- tetragonal CaLaYAg (P4mm), (110) surface plane, 12.8 Å thin film: r2SCAN avg. NN distance r$_{NN}$ 3.134 angstrom, distance between the top and bottom atomic planes of the slab 10.40 angstrom, shortest interatomic distance 2.962 angstrom
- rhombohedral Nb$_{6}$C$_{3}$N (R3), phosphorus on the carbon site (site 1 of 3), 1 of 12 replaced: PBEsol mean density of states in a window of roughly ±0.4 eV centred on E$_{F}$ 0.436 states/eV per atom
- tetragonal LaCuAuGe$_{2}$ (I$\bar{4}$m2), (100) surface plane, 10.7 Å thin film: r2SCAN+rVV10+SOC mean density of states in a window of roughly ±0.2 eV centred on E$_{F}$ 0.383 states/eV per atom
- Ga7As5Sb2 (Imm2), neutral As vacancy (site 1 of 3), 28-atom cell, from the pure elements: r2SCAN E$_{f}$ 3.3 eV